Within DFT (PBEsol), InTaO4 (indium tantalate) (#109) is found to have a ΔEf of -2.35 eV atom⁻¹.
Within MACE-MPA-0 (machine-learned potential), LaGeTaO6 (#163) is found to have a ΔEf of -2.86 eV atom⁻¹.
Within vdW-DF2, TlGeSbI6 (P312) is found to have a ΔEf of -0.91 eV atom⁻¹.
the tin lead silicide Sn8PbSi (#82) was studied in DFT (LDA), where its ΔEf equals 0.06 eV atom⁻¹.
ordered Zr0.25Ti0.75B (#25) was studied in hybrid DFT (HSE06) (remark: doubtful: it includes the strain energy of another functional's geometry), where its ΔEf equals -0.85 eV atom⁻¹.
Within DFT (LDA), wurtzite MgSe (P63mc) (+1% biaxial strain in the (0001) plane) is found to have an atomic volume of 26.2 Å³ per atom.
Within hybrid DFT (HSE06), intermetallic ScAu3Al2 (#123) (remark: doubtful: it includes the strain energy of another functional's geometry) is found to have a ΔEf of -0.54 eV atom⁻¹.
Within DFT (r2SCAN), Pb4Hg3S6Se (R3m) (at 1 GPa) is found to have a ρ of 6.563 g/cm³, an average nearest-neighbour interatomic distance of 2.662 Å and an average of the 4 shortest interatomic distances from the Pb site of 2.848 Å.
Within DFT (LDA), ordered Sr0.5Ca0.5Ag (#225) is found to have an atomic volume of 24.9 Å³ per atom.
Within hybrid DFT (HSE06), Ge3La2S6 (#160) is found to have a density of states within about 0.4 eV of the Fermi energy of 0.214 states/eV per atom.
Within DFT (PBEsol), intermetallic Hf8Pd (#139) (3 GPa) (remark: without LO-TO splitting) is found to have an ω_max(Γ) of 151 cm-1.
Within vdW-DF3-opt1, intermetallic Sc2RhZn (#123) is found to have a density of states within about 0.2 eV of the Fermi energy of 0.647 states/eV per atom.
BaAl2O4 (barium aluminate) (#88) was studied in hybrid DFT (HSE06), where its ΔEf equals -2.69 eV atom⁻¹. When BaAl2O4 (P63) is measured, the formation enthalpy is -2326 kJ/mol.
intermetallic CoGa2 (#123) (+1% (110) biaxial strain) was studied in DFT (PBEsol), where its atomic volume equals 14.6 Å³ per atom.
In4AsP2Te (Cmmm) was studied in MACE-MPA-0 (machine-learned potential), where its compression modulus equals 64 GPa.
intermetallic La2NiZn (#38) (+3% (001) biaxial strain) was studied in hybrid DFT (HSE06), where its density of states within about 0.2 eV of the Fermi energy equals 0.755 states/eV per atom, its ⟨vF⟩ equals 2.647 10⁵ m/s, its E_strained − E_unstrained equals 8.539 meV/atom and its average in-plane normal stress (+ tensile, − compressive) equals 1.690 GPa.
ordered In0.25Al0.75Sb0.25As0.75 (#156) was studied in PET-MAD-S 1.6 (machine-learned potential), where its atomic volume equals 25.8 Å³ per atom.
Within DFT (PBEsol), intermetallic AgAuNi10 (#12) is found to have a mean interatomic distance between gold and its 12 nearest neighbouring atoms of 2.567 Å and a mean interatomic distance between silver and its 12 nearest neighbouring atoms of 2.568 Å.
Within DFT (r2SCAN), the calcium zinc sulfide CaZn3S4 (#38) is found to have a total (electronic + ionic) dielectric constant of 8.7.
Within DFT (r2SCAN), the sodium platinum selenide NaPt2Se3 (#166) is found to have a calculated bandgap energy of 0.88 eV.
AgAuTe2 (C2/m) was studied in DFT (LDA), where its atomic volume equals 24.4 Å³ per atom.
Within DFT (PBEsol), Ca2PbSe3 (P-3m1) is found to have a mh* (harmonic average over directions) of 0.316 mₑ, a GH of 31.56 GPa, an E_Hill of 78.83 GPa, an elastic constant C11 of 89.67 GPa and an elastic constant C12 of 27.06 GPa.
TaNi5 (Cmmm) (on the lattice of VNi5) was studied in DFT (r2SCAN), where its density of states within about 0.2 eV of the Fermi energy equals 0.729 states/eV per atom.
Within r2SCAN0, the strontium cadmium oxide Sr2CdO3 (#71) is found to have a calculated minimum direct energy gap of 4.722 eV.
ordered Rb0.5K0.5Br (#225) was studied in DFT (r2SCAN), where its ΔEf equals -2.04 eV atom⁻¹.
Within DFT (r2SCAN), ordered Ga0.5Al0.5P0.375As0.625 (#8) is found to have a ρ of 4.050 g/cm³, an average nearest-neighbour interatomic distance of 2.410 Å, a lattice parameter a of 13.12 Å, a length of lattice vector b of 3.959 Å, a length of lattice vector c of 13.70 Å and a ∠(a, c) of the conventional cell of 100.1 degrees.
Within HSE12, ordered Cd0.75Zn0.25Pt (#139) is found to have an atomic volume of 16.4 Å³ per atom.
intermetallic Mo6PtGa (#200) was studied in PET-OMat-S (machine-learned potential), where its GH equals 83.44 GPa, its E_Hill equals 222.5 GPa, its elastic constant C11 equals 374.8 GPa, its elastic constant C12 equals 145.7 GPa, its elastic constant C44 equals 67.35 GPa and its Poisson's ratio (Voigt–Reuss–Hill average) equals 0.333.
Within MACE-MPA-0 (machine-learned potential), LaScNi2Sn2 (P-3m1) (+0.75% shear strain between [11-20] and [0001]) (remark: without LO-TO splitting) is found to have an ω_max(Γ) of 218 cm-1.
Rb4I3BrF4 (#38) was studied in PET-MAD-S 1.6 (machine-learned potential), where its transverse sound velocity vt of the polycrystalline aggregate equals 1.346 km s⁻¹ and its θD from elastic constants equals 145.8 K.
Ag2BeGeO4 (#82) was studied in rSCAN (remark: doubtful: it includes the strain energy of another functional's geometry), where its ΔEf equals -1.50 eV atom⁻¹.
Within DFT (r2SCAN), ScAgCuAl (F-43m) is found to have a ΔEf of -0.36 eV atom⁻¹.